Computed values

rev-vdW-DF2//r2SCAN+rVV10 gives the etch step *Mo + *O → MoO(g) (the Mo is an adatom, and takes O from the terrace) on Mo(110) with 0.9×10¹⁴ O/cm² on its terrace (surface unit cell of 1.12 nm²) (remark: not checked against measurements; its electronic state is in doubt; the open-shell product is less sure) a reaction energy to the separated products of 6.78 eV and an E_des of the gaseous product of 6.35 eV.
rev-vdW-DF2 gives the reaction cyclo[C(C(C)(CH))CHCHC(CH2)CHCH]* → cyclo[C(CC)CHCHC(CH2)CHCH]* + CH* on Ru(0001) (remark: not checked against measurements) a ΔE_rxn (species adsorbed separately) of -0.15 eV.